First-principles data

Sn-doped InAs (F-43m, 6.25% of In sites substituted, 1.1×10²¹ cm⁻³), neutral impurity under periodic boundary conditions, site-symmetry group -43m, cell constrained to the undoped r2SCAN+rVV10 lattice / DFT-r2SCAN (remark: not checked against measurements) / mean radius R1 of the first coordination shell of Sn 2.663 angstrom / Sn off-center displacement 0.00 angstrom / average first-shell distance around the replaced atom in the undoped lattice 2.634 angstrom
F-43m SiGe containing 2.2×10²⁰ cm⁻³ of Sn_Ge defects (0.926% of Ge sites), ordered alloy at its undoped r2SCAN lattice constants, regularly spaced neutral dopants with local -43m symmetry / DFT-r2SCAN (remark: not checked against measurements) / mean radius R1 of the first coordination shell of Sn 2.538 angstrom / Sn off-center displacement 0.00 angstrom / average first-shell distance around the replaced atom in the undoped lattice 2.402 angstrom
germanium (space group Fd-3m) with a substitutional tin concentration of 1.4×10²¹ atoms/cm³ (3.12 at.%), neutral dopants in a periodic supercell, lattice constants fixed at the undoped r2SCAN values, -43m site symmetry / DFT-r2SCAN (remark: not checked against measurements) / mean radius R1 of the first coordination shell of Sn 2.585 angstrom / Sn off-center displacement 0.00 angstrom / average first-shell distance around the replaced atom in the undoped lattice 2.458 angstrom
4H-SiC (P63mc) doped with 7.6×10²⁰ cm⁻³ Sn (1.56% of the C sublattice), periodic array of neutral dopants, site beside 4 Si (hexagonal), at the undoped r2SCAN lattice, site symmetry 3m / DFT-r2SCAN (remark: not checked against measurements; another form is close in energy, and other methods may prefer it) / mean radius R1 of the first coordination shell of Sn 2.275 angstrom / shortest Sn nearest-neighbor distance 2.271 angstrom / largest distance from Sn to a nearest neighbor 2.288 angstrom / Sn off-center displacement 0.01 angstrom / average first-shell distance around the replaced atom in the undoped lattice 1.886 angstrom / direction-averaged linear strain of the lattice at zero stress 0.606 %
4H-SiC (P63mc) doped with 3.8×10²⁰ cm⁻³ Sn (0.781% of the Si sublattice), periodic array of neutral dopants, site beside 4 C (hexagonal), at the undoped r2SCAN lattice, site symmetry 3m / DFT-r2SCAN (remark: not checked against measurements; another form is close in energy, and other methods may prefer it) / mean radius R1 of the first coordination shell of Sn 2.088 angstrom / shortest Sn nearest-neighbor distance 2.086 angstrom / largest distance from Sn to a nearest neighbor 2.094 angstrom / Sn off-center displacement 0.01 angstrom / average first-shell distance around the replaced atom in the undoped lattice 1.888 angstrom / direction-averaged linear strain of the lattice at zero stress 0.123 %
P-4m2 phase of Si₃Ge with tin substituted for 0.694% of its silicon atoms (2.5×10²⁰ dopants per cm³), ordered alloy, periodic array of neutral dopants, site beside 2 Si and 2 Ge, at the undoped r2SCAN lattice, site symmetry mm2 / DFT-r2SCAN (remark: not checked against measurements; another form is close in energy, and other methods may prefer it) / mean radius R1 of the first coordination shell of Sn 2.551 angstrom / shortest Sn nearest-neighbor distance 2.537 angstrom / largest distance from Sn to a nearest neighbor 2.566 angstrom / Sn off-center displacement 0.00 angstrom / average first-shell distance around the replaced atom in the undoped lattice 2.379 angstrom / direction-averaged linear strain of the lattice at zero stress 0.101 %
Si3Ge (P-4m2) with Sn on 3.12% of the Ge sites (3.8×10²⁰ cm⁻³), ordered alloy, periodic array of neutral dopants, at the undoped r2SCAN lattice, site symmetry -42m / DFT-r2SCAN (remark: not checked against measurements) / mean radius R1 of the first coordination shell of Sn 2.527 angstrom / Sn off-center displacement 0.00 angstrom / average first-shell distance around the replaced atom in the undoped lattice 2.396 angstrom